First-principles data

uncovered (100) face of copper, surface Cu atom (bonded to 8 Cu, and to N of the adsorbate; 0.3 Å above the adsorbate-free surface's top heavy atom) beside intact adsorbed HfCp(NMe2)3, adsorbed at an areal density of 0.99/nm² / r2SCAN on r2SCAN+rVV10 geometries / Bader effective charge of copper in the ground state: 0.03 e / Bader charge of Cu with the core hole (hole charge included): 0.50 e